1. Cu(001) on Ga2O3(100) (β-gallia structure): r²SCAN+rVV10 (remark: this method failed a lab check: a work of adhesion's change between two substrates) work of separation 0.85 J/m², work of adhesion (at most twice the metal's surface energy) 0.85 J/m², contact angle 125 degrees
2. InTaO4 (110)/cubic ZrO2 (110) interface: r²SCAN+rVV10 with HSE06 band edges valence offset (film less substrate) -0.57 eV, conduction offset (film less substrate) -0.21 eV
3. Hg0.375Cd0.625Se/CdSe on CdSe(001): HSE06 + spin-orbit coupling electron barrier from the first layer into the second 0.457 eV, hole barrier from the first layer into the second 0.224 eV, calculated first layer's gap 0.706 eV, calculated second layer's gap 1.387 eV
4. Fm-3m Au(110) on C2/c LiTa3O8(110): r²SCAN+rVV10 with HSE06 band edges (remark: this method failed a lab check: a barrier's change between two metals on one substrate) electron barrier 0.98 eV, hole barrier 3.92 eV